CdO7P2Sr (No. 14) was studied in r²SCAN, where its effective mass of electrons equals 0.59 m0.